First-principles data

Q: What does r²SCAN give for Al2Hg2Sr (I4/mmm, tetragonal)?
A: The DOS within ~0.2 eV of EF is 0.331 states/eV per atom.

Q: What does LDA give for CuSbSiTe4 (I-4)?
A: The lowest optical-branch frequency at the BZ center (negative for an imaginary mode) is 41.78 cm^-1.

Task: estimate the PET-OMat-S (machine-learned potential) result for Ga (Cmcm, orthorhombic) (under an applied pressure of 6 GPa) (remark: doubtful: it relaxed to a cell whose proportions differ from the given one's by over 8%).
Answer: lowest optical-branch frequency at the BZ center (negative for an imaginary mode) 72.52 cm^-1

Task: estimate the PBEsol0 result for AgRhF4 (Cmmm).
Answer: calculated direct gap Eg,dir 3.439 eV